Calculated properties

compound	space group	system	method	maximum local spin moment [Bohr magnetons]
NaMn3O6(010) surface	#12	12.6 Å film	LDA+U	3.909
Gd2SCl4(001) surface	#15	3.4 Å film	r2SCAN	6.973